{"compound": "GeO2 on Ge(111) with P incorporated on Ge sites at the interface", "system": "1.79×10¹⁴ cm⁻²", "method": "HSE06", "remark": "energies inside the insulator are largely the cost of charging the slab; an idealized interface; this method failed its lab check", "relative energy when substituting for Ge in the bulk-like region of Ge (main interface site = 0) [eV]": 1.23, "energy of the dopant on an interfacial Ge site with respect to the main interface site [eV]": -0.02}